According to B3PW91, Ca substituting for Nb in LiNbO2 (P63/mmc) (1 in 8) (remark: doubtful: the moment doesn't fit the electron count, so bands are partly filled on this k-mesh) has a computed gap between filled and empty levels of 0.000 eV, a net spin moment of the cell of 2.5 μB and a largest spin moment on one atom of 0.510 μB.
At the LDA level, a sheet of VPt₂S₄Te₂ (C2/m) (1 layer) (remark: doubtful) shows a magnetic moment of 0.13 μB per atom.